Na6Nb3SbO4(PO4)6 (space group P1, No. 1)
functional: BEEF-vdW
E_form: -2.3 eV per atom

Sr2Tl5In (space group Amm2, No. 38)
functional: GGA-PBEsol
E_form: -0.3 eV per atom

Hg2Sb2Te3 (space group R-3m)
functional: r2SCAN+rVV10
E_form: -0.1 eV per atom

Li2MoZn7 (space group Cmmm, No. 65)
functional: r²SCAN
E_form: -0.1 eV per atom

HfZrSe4S2 (space group Pm, No. 6)
functional: r2SCAN+rVV10
E_form: -1.3 eV per atom

Ac2NbO4N (space group Pnma, No. 62)
functional: r2SCAN+rVV10
E_form: -3.1 eV per atom

AgLaOTe (space group P4/nmm, No. 129)
functional: r²SCAN
E_form: -2.1 eV per atom

CaSiI4 (space group P21/m)
functional: r2SCAN+rVV10
E_form: -0.9 eV per atom

K4MgAs2 (space group R-3m, No. 166)
functional: r2SCAN+rVV10
E_form: -0.5 eV per atom

LiTaN2 (space group P-6m2)
functional: r2SCAN+rVV10
E_form: -1.1 eV per atom

K2IrH6 (space group Fm-3m, No. 225)
functional: r²SCAN
E_form: -0.2 eV per atom

CeGeO4 (space group I41/amd)
functional: r2SCAN+rVV10
E_form: -2.8 eV per atom

WSb2O6 (space group P-3, No. 147)
functional: r2SCAN+D4
E_form: -1.7 eV per atom

CaMgIn6 (space group Fm-3m, No. 225)
functional: r²SCAN
E_form: -0.2 eV per atom

strontium metavanadate (space group C2/m, No. 12)
functional: r²SCAN
E_form: -2.8 eV per atom

KLuSe2 (space group R-3m)
functional: r²SCAN
E_form: -2.0 eV per atom